Q: What does mBEEF give for HfTiTaPd (P4mm)?
A: The DOS within ~0.2 eV of EF is 0.881 states/eV per atom and the average electron speed at the Fermi level is 3.939 10⁵ m/s.

Q: What does SevenNet-0 (machine-learned potential) give for YTlSSe (P63mc)?
A: The GH is 17.18 GPa, the isotropic Young's modulus in the Voigt–Reuss–Hill (VRH) scheme is 45.07 GPa, the elastic modulus C11 is 68.02 GPa, the elastic modulus C12 is 27.38 GPa, the elastic modulus C13 is 26.41 GPa and the elastic modulus C33 is 63.12 GPa.

Task: estimate the r2SCAN result for magnesium at the niobium position in Nb3Te4 (P6_3/m, hexagonal) (1/18 substitution).
Answer: a 10.84 Å, unit-cell parameter c 3.709 Å, ⟨d⟩ from the doped site to its 8 NNs 3.017 Å and relative change in volume per atom 1.487 %

Q: What does HSEsol give for the (100) face of ordered Mg0.2Zn0.8S0.8Se0.2 (Imm2, orthorhombic) (3.9 Å thick layer)?
A: The calculated bandgap is 3.67 eV.

Task: estimate the r2SCAN result for neutral interstitial nitrogen in TaWN (P3m1, trigonal) (27 atoms per supercell, pure elements as reference) (remark: doubtful).
Answer: formation enthalpy -0.55 eV

Q: What does r2SCAN give for sodium at the indium position (6-fold site) in Pt2In3 (P-3m1, trigonal) (1/18 substitution)?
A: The DOS within ~0.4 eV of EF is 0.227 states/eV per atom.

Task: estimate the r2SCAN result for a neutral magnesium antisite on the tin site in Mg3Ir2RhSn3 (P-62m, hexagonal) (supercell size: 27 atoms).
Answer: DOS within ~0.4 eV of EF 0.416 states/eV per atom

Q: What does r2SCAN+rVV10 give for a neutral Pb-on-Te antisite (site 2 of 2) in Pb4SeTe3 (Cmmm) (32-atom cell, from the pure elements) (remark: doubtful: it includes the strain energy of another functional's geometry)?
A: The formation enthalpy is 2.40 eV.

Task: estimate the HSE06 result for the (010) face of CsRbHOCl (Cm, monoclinic) (8.6 Å thick layer).
Answer: calculated bandgap 4.11 eV

Task: estimate the SG4 result for Ir substituting for Ta in TaSi2 (P3212) (1 in 9).
Answer: DOS within ~0.4 eV of EF 0.279 states/eV per atom

Task: estimate the PET-MAD-S 1.6+D3(BJ) (machine-learned potential) result for Sr2Ca4SeTe5 (C2/m, monoclinic).
Answer: bulk modulus B 41 GPa

Task: estimate the TM result for Ta substituting for Y in Y2NbIr3 (P63/mmc) (1 in 12).
Answer: DOS within ~0.4 eV of EF 0.698 states/eV per atom

Q: What does PBEsol give for Ba4In3GaBi4 (P3m1)?
A: The formation enthalpy is -0.63 eV per atom.

Q: What does r2SCAN give for neutral interstitial mercury in YbHg (Pm-3m, cubic) (ytterbium-rich, 32 atoms/cell) (remark: doubtful)?
A: The formation enthalpy is 3.44 eV.

Task: estimate the r2SCAN+D4 result for the (11-20) face of CdAlSbSe (R3m, rhombohedral) (6.5 Å thick layer).
Answer: IP 5.48 eV

Q: What does HSE06 give for the (100) face of NaCd2InS4 (I-42m, tetragonal) (12.1 Å thick layer)?
A: The ⟨dNN⟩ is 2.481 Å, the geometric slab thickness excluding atomic radii is 12.02 Å and the shortest interatomic distance is 2.391 Å.

Q: What does rVV10 give for PdNb2S6 (C2/m)?
A: The DOS within ~0.4 eV of EF is 0.176 states/eV per atom.

Q: What does EAM (force field) give for the (110) face of W5Mo (P4/mmm, tetragonal) (4.5 Å thick layer)?
A: The surface energy σ is 2.49 J/m2.

Task: estimate the PBEsol result for a neutral carbon antisite on the nitrogen site in Nb2CN (P-6m2, hexagonal) (supercell size: 32 atoms).
Answer: DOS within ~0.4 eV of EF 0.408 states/eV per atom

Task: estimate the r2SCAN result for the (11-20) surface of In2Al2N3P (P3m1) (5.1 Å film).
Answer: surface energy σ 0.79 J/m2

Q: What does HSE06 give for a neutral Ba vacancy (site 2 of 2) in Ba3In2WO9 (P-3m1) (45-atom cell)?
A: The calculated widest DOS gap near the Fermi level EF is 3.124 eV, the calculated energy gap between occupied and unoccupied states is 0.720 eV, the total magnetic moment per cell is 2 μB and the largest local spin magnetic moment μ_spin is 0.502 μB.

Task: estimate the r2SCAN result for fluorine at the oxygen position (next to 2 Ge and 1 Pd) in a sheet of Pd2GeO6 (1/30 substitution).
Answer: electron affinity χ 6.38 eV

Task: estimate the r2SCAN+D3(BJ) result for an ultrathin sheet of NbW4S10 (Cm, monoclinic) (1 ML).
Answer: DOS within ~0.2 eV of EF 0.236 states/eV per atom

Task: estimate the HSE06 result for Sc4IrCu2Al (R-3m).
Answer: DOS within ~0.2 eV of EF 0.463 states/eV per atom

Task: estimate the r2SCAN result for a neutral barium antisite on the strontium site in Ba3Sr2Sb3 (P6_3/mcm, hexagonal) (32 atoms per supercell, pure elements as reference).
Answer: formation enthalpy -0.10 eV

Task: estimate the PBEsol result for arsenic at the selenium position (site 1 of 5) in a sheet of ordered GaTe0.375Se0.625 (x_As = 20%) (remark: doubtful).
Answer: electron work function 5.27 eV

Task: estimate the PBEsol result for ordered InCl0.6I0.4 (C2/m, monoclinic) (remark: doubtful: it relaxed to a cell whose proportions differ from the given one's by over 8%).
Answer: calculated minimum vertical band gap 0.927 eV

Task: estimate the mBEEF result for the (0001) face of Ir3Al4 (R-3m, rhombohedral) (6.7 Å thick layer) (remark: doubtful).
Answer: electron work function 4.62 eV

Q: What does SCAN+rVV10 give for the (110) face of MgHfIr2 (P4/mmm, tetragonal) (11.4 Å thick layer)?
A: The electron work function is 4.73 eV.

Task: estimate the SCAN+rVV10 result for ScNi2Pt2Au (Imm2, orthorhombic).
Answer: volume 14.5 Å³ per atom

Q: What does HSE06 give for GdPt2Ge2 (P4/nmm, tetragonal) (remark: doubtful: it includes the strain energy of another functional's geometry)?
A: The formation enthalpy is -1.01 eV per atom.

Task: estimate the r2SCAN result for the (100) face of AgCu9 (Cmmm, orthorhombic) (7.3 Å thick layer).
Answer: calculated bandgap 0.00 eV